First-principles data

Calculations on Ag2La in No. 139 with optB88-vdW yield a volume of 25.0 Å³/atom.

Calculations on Ga2BaS2Te2 in No. 66 with PET-MAD-S 1.6 (machine-learned potential) yield a volume of 31.4 Å³/atom.